## Ag8In7CmTe12Se4 in P1
r²SCAN+rVV10 results
crystal density: 6.04 g/cm3
energy above the convex hull of competing phases: 63 meV per atom
cohesive energy per atom: 3.19 eV per atom

## ZrPtGe in Pnma
r2SCAN results
crystal density: 11.60 g/cm3
energy above the convex hull of competing phases: 58 meV per atom
cohesive energy per atom: 6.15 eV per atom
electronic DOS g(E_F): 0.07 per eV per atom

## CuNiP2O7 in C2
r²SCAN+U results
crystal density: 4.21 g/cm3
energy above the convex hull of competing phases: 18 meV per atom

## KNaSi2O5 in P-1
r²SCAN+rVV10 results
crystal density: 2.62 g/cm3
energy above the convex hull of competing phases: 56 meV per atom
cohesive energy per atom: 5.61 eV per atom

## Ta35WN18 in P1
r2SCAN results
crystal density: 15.71 g/cm3
energy above the convex hull of competing phases: 33 meV per atom
cohesive energy per atom: 7.90 eV per atom
electronic DOS g(E_F): 0.40 per eV per atom

## Sc24GeTe12S23 in Pmm2
HSEsol results
crystal density: 3.88 g/cm3

## CsYO2 in R-3m
r²SCAN+rVV10 results
crystal density: 5.77 g/cm3
energy above the convex hull of competing phases: -57 meV per atom
cohesive energy per atom: 5.67 eV per atom

## CuNbO3 in R-3
r2SCAN results
crystal density: 5.97 g/cm3
energy above the convex hull of competing phases: 106 meV per atom
cohesive energy per atom: 5.84 eV per atom

## TlSbSi2S6 in C2/c
r²SCAN+rVV10 results
crystal density: 3.45 g/cm3
energy above the convex hull of competing phases: 58 meV per atom
cohesive energy per atom: 3.89 eV per atom

## Fe3B4 in Immm
r2SCAN results
crystal density: 6.46 g/cm3
energy above the convex hull of competing phases: 72 meV per atom
cohesive energy per atom: 5.69 eV per atom
electronic DOS g(E_F): 0.26 per eV per atom

## Pt3Rh4Se11S2 in P3
r²SCAN+rVV10 results
crystal density: 8.13 g/cm3
cohesive energy per atom: 4.32 eV per atom
electronic DOS g(E_F): 0.331 per eV per atom

## zinc molybdenum oxide in I-4
r2SCAN results
crystal density: 2.50 g/cm3
energy above the convex hull of competing phases: 43 meV per atom
cohesive energy per atom: 5.02 eV per atom
measured: ZnMoO4 (P-1): density = 4.34 g/cm³

## KNa7Ba4Mg4(PO4)8 in P1
r2SCAN results
crystal density: 3.84 g/cm3
energy above the convex hull of competing phases: 20 meV per atom
cohesive energy per atom: 5.31 eV per atom

## RuCu in Fd-3m
r2SCAN results
crystal density: 10.65 g/cm3
energy above the convex hull of competing phases: 256 meV per atom
cohesive energy per atom: 4.83 eV per atom
electronic DOS g(E_F): 0.74 per eV per atom

## Li3AlVS4 in P21/m
r²SCAN+rVV10 results
crystal density: 2.45 g/cm3
cohesive energy per atom: 4.22 eV per atom

## Ba2Nb5O9 in P4/mmm
r2SCAN results
crystal density: 6.85 g/cm3
energy above the convex hull of competing phases: -11 meV per atom
cohesive energy per atom: 6.66 eV per atom
electronic DOS g(E_F): 0.14 per eV per atom

## Hf25Pd3Ge12 in P-31m
r2SCAN results
crystal density: 12.31 g/cm3
energy above the convex hull of competing phases: 60 meV per atom
cohesive energy per atom: 6.12 eV per atom
electronic DOS g(E_F): 0.56 per eV per atom

## CaSnTe2 in R-3m
r²SCAN+rVV10 results
crystal density: 5.29 g/cm3
energy above the convex hull of competing phases: 51 meV per atom
cohesive energy per atom: 3.70 eV per atom

## TmMg2 Laves phase
r2SCAN results
crystal density: 4.80 g/cm3
electronic DOS g(E_F): 0.81 per eV per atom

## TiSiSb in P4/nmm
r2SCAN results
crystal density: 6.10 g/cm3
energy above the convex hull of competing phases: 51 meV per atom
cohesive energy per atom: 4.44 eV per atom
electronic DOS g(E_F): 0.42 per eV per atom

## Pb(CO3)2 in Pa-3
r2SCAN results
crystal density: 4.78 g/cm3
energy above the convex hull of competing phases: 67 meV per atom
cohesive energy per atom: 5.12 eV per atom

## molybdenum sulfoselenide in P3m1
r²SCAN+rVV10 results
crystal density: 5.93 g/cm3
energy above the convex hull of competing phases: 10 meV per atom
cohesive energy per atom: 4.77 eV per atom

## TlScS2 in R-3m
r²SCAN+rVV10 results
crystal density: 5.69 g/cm3
cohesive energy per atom: 4.78 eV per atom

## Gd7Cu16TaO32 in C2
HSE06 results
crystal density: 7.59 g/cm3
energy above the convex hull of competing phases: 36 meV per atom